Simulation summary

compound & space group & system & method & result \\
\hline
Ti$_2$GaC MAX phase & P6$_3$/mmc, #194 & - & OFR2 & density of states within about 0.4 eV of the Fermi level 0.381 states/eV per atom \\
Mg2ScZn9 & C2/m & neutral B interstitial, 36-atom cell & r²SCAN+D3(BJ) & density of states within about 0.4 eV of the Fermi level 0.307 states/eV per atom \\
orthorhombic BaTa$_3$NbO$_6$ & Pmmm, #47 & - & vdW-DF-C09 & density of states within about 0.4 eV of the Fermi level 0.229 states/eV per atom \\
monoclinic Ni$_2$BiSbAs$_2$ & P2$_1$, #4 & - & MS-PBEl & density of states within about 0.4 eV of the Fermi level 0.397 states/eV per atom \\
PdCuSn4 & Fmmm & - & DFT (LDA) & density of states within about 0.4 eV of the Fermi level 0.410 states/eV per atom \\
rhombohedral V$_8$W$_5$ & R$\bar{3}$m, #166 & - & r²SCAN+SOC & density of states within about 0.4 eV of the Fermi level 0.829 states/eV per atom \\
Zr2Si & I4/mcm & Al substituting for Zr, 1 in 16 & DFT-PBEsol & density of states within about 0.4 eV of the Fermi level 0.627 states/eV per atom \\
monoclinic ordered In$_{0.5}$Ga$_{1.5}$NAs & Pm, #6 & - & HISS & density of states within about 0.4 eV of the Fermi level 0.053 states/eV per atom \\
orthorhombic Pt$_4$NaNi$_{11}$ & Ama2, #40 & far pair & DFT (LDA) & density of states within about 0.4 eV of the Fermi level 1.562 states/eV per atom; spin polarisation near the Fermi level -42.89 %; net spin moment of the cell 15.63 μB; largest spin moment on one atom 0.747 μB \\
orthorhombic Ba$_2$In & Pnma, #62 & - & DFT (LDA) & density of states within about 0.4 eV of the Fermi level 1.133 states/eV per atom \\
Pt4Cu2Al9 & P3m1 & neutral Pt vacancy (site 3 of 4), 45-atom cell & BEEF-vdW & density of states within about 0.4 eV of the Fermi level 0.223 states/eV per atom \\
YHf2N3 & C2/m & - & r²SCAN+SOC & density of states within about 0.4 eV of the Fermi level 0.241 states/eV per atom \\
monoclinic Li$_2$ScMnSe$_4$ & P2/m, #10 & neutral vacancy on the Sc sublattice, 32-atom cell & r²SCAN+rVV10 & density of states within about 0.4 eV of the Fermi level 0.376 states/eV per atom; spin polarisation near the Fermi level 56.81 %; net spin moment of the cell 13.13 μB; largest spin moment on one atom 3.812 μB \\
hexagonal CoNiAl$_6$ & P$\bar{6}$m2, #187 & Zn on the Al site (next to 3 Ni), 4.17% Zn & DFT (LDA) & density of states within about 0.4 eV of the Fermi level 0.326 states/eV per atom \\
Ti7VC4 & R3m & Zr substituting for Ti (site 2 of 3), 14.3% Zr & hybrid DFT (HSE06) & density of states within about 0.4 eV of the Fermi level 0.391 states/eV per atom \\
tetragonal dihafnium silicide & I4/mcm, #140 & Cu on the Hf site, 1 in 16 & OFR2 & density of states within about 0.4 eV of the Fermi level 0.586 states/eV per atom \\
trigonal Ti$_5$Cu$_3$Al$_2$ & P3m1, #156 & neutral antisite Al on the Cu sublattice (site 2 of 3), 40-atom cell & DFT (r2SCAN) & density of states within about 0.4 eV of the Fermi level 0.755 states/eV per atom \\
hexagonal BaMg$_6$Zn$_4$ & P$\bar{6}$m2, #187 & neutral native Ba interstitial, 33-atom cell & DFT (r2SCAN) & density of states within about 0.4 eV of the Fermi level 0.374 states/eV per atom \\
trigonal InGa$_5$N$_5$Sb & P3m1, #156 & As on the N site (site 3 of 5), 1 in 15 & hybrid DFT (HSE06) & density of states within about 0.4 eV of the Fermi level 0.101 states/eV per atom \\
rhombohedral tantalum(IV) sulfide & R$\bar{3}$m, #166 & - & DFT (LDA) & density of states within about 0.4 eV of the Fermi level 0.433 states/eV per atom \\
Ti3Mo3Al2 & R32 & neutral C interstitial, 32-atom cell & DFT-PBEsol & density of states within about 0.4 eV of the Fermi level 1.002 states/eV per atom \\
La2Pd4GeAs3 & C222 & P substituting for As (5-fold site), 1 in 9 & rev-vdW-DF2 & density of states within about 0.4 eV of the Fermi level 0.415 states/eV per atom \\
monoclinic Ca$_2$Ag$_2$Al$_3$ & C2/m, #12 & Pd on the Ag site, 1 in 12 & DFT (r2SCAN) & density of states within about 0.4 eV of the Fermi level 0.448 states/eV per atom \\
hexagonal ordered Sr$_{0.5}$Ca$_{0.5}$Pd$_2$Sn & P$\bar{6}$m2, #187 & Ba on the Ca site, 1 in 4 & WC & density of states within about 0.4 eV of the Fermi level 0.509 states/eV per atom \\